- amorphous SiO2 surface with an OH density of 4.1 nm⁻², reaction O-H* + Hf(MeCp)2Me(OMe) → O-Hf(MeCp)2(OMe)* + CH4 (Hf(MeCp)2Me(OMe) = methoxo(methyl)bis(methylcyclopentadienyl)hafnium) at a full inhibitor layer of bis(dimethylamino)dimethylsilane (bound by SiMe2(NMe2)2 + H* → SiC4H12N* + C2H7N; 2.1 per nm²), less one molecule per cell,, cell footprint 1.45 nm², gas pressure set to 10 Pa: transition-state theory on HSE06-D3(BJ)//r2SCAN+rVV10 (remark: not checked against measurements; one patch of a glass that a learned potential made; the reference layer relaxed to a lower form; the slab has a lower form; with estimated vibrations) log10 of the rate constant of the reaction from the adsorbed state in s⁻¹ (250 °C) 0.7